DFT results

LaAg5F8 in I-4m2 | DFT (r2SCAN) | incompressibility: 75 GPa